Boltzmann equation in r2SCAN gives MnScO3 (space group P21/c) a share of the lattice thermal conductivity that is tunnelling between modes in r2SCAN at 300 K of 26.87 % and a mean width of the phonons, as a share of their frequency, in r2SCAN at 300 K of 3.5 %.
Boltzmann equation in r2SCAN gives Zn4Sn2O7(O3) (space group Imm2) a share of the lattice thermal conductivity that is tunnelling between modes in r2SCAN at 300 K of 13.86 %, a ratio of the best direction's lattice thermal conductivity to the worst's at 300 K by the Boltzmann equation in r2SCAN of 1.35, a lattice thermal conductivity in its worst direction at 300 K by the Boltzmann equation in r2SCAN of 1.99 W/(m K), a mean width of the phonons, as a share of their frequency, in r2SCAN at 300 K of 3.4 % and a mean lattice thermal conductivity at 300 K by the Boltzmann equation in r2SCAN of 2.32 W/(m K).
Boltzmann equation in r2SCAN gives ScAsTe (space group Pnma) a share of the lattice thermal conductivity that is tunnelling between modes in r2SCAN at 300 K of 3.61 %, a ratio of the best direction's lattice thermal conductivity to the worst's at 300 K by the Boltzmann equation in r2SCAN of 1.70, a lattice thermal conductivity in its worst direction at 300 K by the Boltzmann equation in r2SCAN of 3.39 W/(m K), a mean width of the phonons, as a share of their frequency, in r2SCAN at 300 K of 1.1 % and a mean lattice thermal conductivity at 300 K by the Boltzmann equation in r2SCAN of 4.50 W/(m K).
Boltzmann equation in r2SCAN predicts that Y3RuO6 (space group R-3) has a share of the lattice thermal conductivity that is tunnelling between modes in r2SCAN at 300 K of 6.22 % and a mean width of the phonons, as a share of their frequency, in r2SCAN at 300 K of 1.7 %.